NiPt6Fe5 in Cmmm, no. 65 was studied in r2SCAN, where its unit cell dimension a equals 3.879 Å, its b-axis length equals 11.63 Å, its c lattice constant equals 7.356 Å, its mass per unit volume equals 15.09 g/cc and its nearest-neighbor distance averaged over all atoms equals 2.633 Å.
Within PBEsol, AlRh2Fe in P4/mmm, no. 123 (remark: without LO-TO splitting) is found to have a maximum zone-center phonon frequency (no LO-TO splitting) of 351 cm-1.
YYbO4 in Cm, no. 8 was studied in HSE06, where its average electron effective mass equals 1.01 m0.
Within r2SCAN, AgZnGaSe3 in Cm (+1.5% uniaxial strain along [010], other dimensions held) is found to have an energy relative to the unstrained structure of 1.544 meV per atom and a stress along the uniaxial loading direction (positive for tension) of 1.336 GPa.
Within PET-OMat-S (machine-learned potential), Bi2SnHg in P42/mmc, no. 131 (remark: doubtful: it relaxed to a cell whose proportions differ from the given one's by over 8%) is found to have a cell volume per atom of 29.6 A^3/atom.
SnTi2Pb3O9 in Cm, no. 8 (-3% uniaxial deformation along [001]) was studied in PBEsol, where its cell volume per atom equals 12.6 A^3/atom.
Within PBEsol, Au5Ta in Cmmm, no. 65 (remark: without LO-TO splitting) is found to have a maximum zone-center phonon frequency (no LO-TO splitting) of 147 cm-1.
Within r2SCAN, WV3CN2 in Imm2, no. 44 (in the unit cell of Nb3WCN2) is found to have a density of states N(E) averaged over approximately EF ± 0.2 eV of 0.740 states/eV per atom.